Within r²SCAN+D4, Sb3GaSe2S2Te2 (Cm) (remark: doubtful: the cell and its end members may not have kept one structure) is found to have an energy of mixing ΔE_mix (reference states: Sb3GaSe4Te2 and Sb3GaS4Te2, both in space group Cm) of 14.15 meV/atom.

Within DFT-PBE, a neutral Si-on-Ge antisite (site 4 of 4) in SnSiGe2 (P1) (32-atom cell) is found to have an average displacement of first-nearest-neighbor atoms away from the defect site of -0.046 Å and a largest displacement magnitude among host-lattice atoms of 0.048 Å.

MgPt2Al(001) surface (P2_1) (5.0 Å thin film) was studied in DFT-PBEsol, where its surface energy per unit area equals 1.37 J/m^2.

The (10-11) surface of CdAl4 (R-3m) (7.5 Å film) was studied in DFT-PBE, where its calculated VBM–CBM gap equals 0.00 eV.